| formula | symmetry | case | theory | remark | result |
|---|---|---|---|---|---|
| PtNi₁₉Mg₃B₆ | Imm2 | - | r²SCAN | doubtful | electronic density of states near the Fermi level (within about 0.4 eV) 0.689 states/eV per atom |
| NaCl-type YSb | - | (110) surface, film 8.7 angstroms in thickness | rev-vdW-DF2 | - | vacuum work function 4.1 eV |
| Pb₆SSe₅ | C2/m | - | GGA-PBE | - | V/N 30 Å³ per atom |
| cubic ZnIn2S4 | Fd-3m | - | GGA-PBE | - | heat of formation -0.6 eV per atom |